{"compound": "Gd2SCl4", "space_group": "C2/c", "system": "V_Cl^{0} (next to 2 Gd), 28 atoms per supercell", "method": "PBEsol", "largest displacement of a host atom [Å]": 0.315}
{"compound": "Y2LuAlO6", "space_group": "R-3", "system": "V_O^{0}, 30 atoms per supercell", "method": "r2SCAN", "largest displacement of a host atom [Å]": 0.080}
{"compound": "Ca2SnS4", "space_group": "Ama2", "system": "neutral S interstitial, 28-atom cell", "method": "HSE06", "largest displacement of a host atom [Å]": 0.956}
{"compound": "Ba2Au3Zn4Sn", "space_group": "P-4m2", "system": "C_i^{0}, 30 atoms per supercell", "method": "r2SCAN", "largest displacement of a host atom [Å]": 0.985}
{"compound": "L12 CrNi3", "space_group": "Pm-3m", "system": "O_i^{0}, 32 atoms per supercell", "method": "PBEsol", "largest displacement of a host atom [Å]": 0.113}
{"compound": "MnNi6Zn", "space_group": "P-6m2", "system": "O_i^{0}, 24 atoms per supercell", "method": "PBEsol", "largest displacement of a host atom [Å]": 0.133}
{"compound": "La6Rh2CoPt", "space_group": "R3", "system": "H_i^{0}, 30 atoms per supercell", "method": "r2SCAN", "largest displacement of a host atom [Å]": 0.133}
{"compound": "antimony phosphide (SbP)", "space_group": "P-1", "system": "P_Sb^{0}, 36 atoms per supercell", "method": "r²SCAN+D3(BJ)", "largest displacement of a host atom [Å]": 0.406}
{"compound": "RuAgBi2O6", "space_group": "R3", "system": "neutral Cu interstitial, 30-atom cell", "method": "r2SCAN", "largest displacement of a host atom [Å]": 1.263}
{"compound": "Zn5SSe2Te2", "space_group": "Cm", "system": "Te_i^{0}, 30 atoms per supercell", "method": "r2SCAN", "largest displacement of a host atom [Å]": 1.421}
{"compound": "Sr4RuGaO8", "space_group": "Cmmm", "system": "Sr_i^{0}, 28 atoms per supercell", "method": "r2SCAN", "remark": "not the ground state", "largest displacement of a host atom [Å]": 0.441}
{"compound": "Sr2CoAuN", "space_group": "P4/mmm", "system": "neutral Au-on-Sr antisite, 30-atom cell", "method": "r2SCAN", "largest displacement of a host atom [Å]": 0.211}
{"compound": "MgHg2STe2", "space_group": "Cm", "system": "Hg_Mg^{0}, 36 atoms per supercell", "method": "HSE06", "largest displacement of a host atom [Å]": 0.072}
{"compound": "ZrSn3S7Se", "space_group": "P3m1", "system": "neutral Li interstitial, 36-atom cell", "method": "r²SCAN+D3(BJ)", "largest displacement of a host atom [Å]": 0.242}
{"compound": "GaAl7N7As", "space_group": "Pm", "system": "Al_i^{0}, 32 atoms per supercell", "method": "r2SCAN", "largest displacement of a host atom [Å]": 0.677}
{"compound": "Y2Nb2C3", "space_group": "P-1", "system": "Nb_i^{0}, 35 atoms per supercell", "method": "r2SCAN", "largest displacement of a host atom [Å]": 1.815}
{"compound": "Sr3Au4Al2", "space_group": "C2/m", "system": "Au_i^{0}, 27 atoms per supercell", "method": "r2SCAN", "largest displacement of a host atom [Å]": 0.710}
{"compound": "aluminum (Al)", "system": "O_i^{0}, 27 atoms per supercell", "method": "r2SCAN", "largest displacement of a host atom [Å]": 0.128}
{"compound": "WSn3S5Se3", "space_group": "Cm", "system": "W_i^{0}, 24 atoms per supercell", "method": "r2SCAN", "largest displacement of a host atom [Å]": 0.353}
{"compound": "Hf2Zr2SSe7", "space_group": "P3m1", "system": "Hf_i^{0}, 48 atoms per supercell", "method": "r²SCAN+D3(BJ)", "largest displacement of a host atom [Å]": 0.077}
{"compound": "HZO (HfZrO4)", "space_group": "I41/a", "system": "V_O^{0}, 24 atoms per supercell", "method": "r2SCAN", "largest displacement of a host atom [Å]": 0.243}
{"compound": "In3GaS4Te2", "space_group": "Cm", "system": "neutral S interstitial, 30-atom cell", "method": "r2SCAN", "largest displacement of a host atom [Å]": 1.044}
{"compound": "CsMg4PAs2", "space_group": "P4/mmm", "system": "P_i^{0}, 32 atoms per supercell", "method": "PBEsol", "largest displacement of a host atom [Å]": 0.170}
{"compound": "BaOsTeO6", "space_group": "P312", "system": "neutral O interstitial, 27-atom cell", "method": "r2SCAN", "largest displacement of a host atom [Å]": 0.995}